BaLaGa in No. 59
functional: r2SCAN+rVV10
energy of formation: -0.43 eV per atom

Li2ZnSiO4 in No. 7, gap: G0W0, wavelength: 589, thickness: 500
functional: r2SCAN
theoretical Kane energy of the transition across the least direct gap: 0.00 eV